Calculated properties

According to HSE06, Cr(SO$_4$)F (space group #15) has a V/N of 12 Å³/atom.
At the HSE06 level, BaNbVO$_6$ (space group #26) shows a theoretical minimum vertical gap between the valence and conduction bands of 3.51 eV and a theoretical electronic band gap E$_g$ with SOC included of 3.01 eV.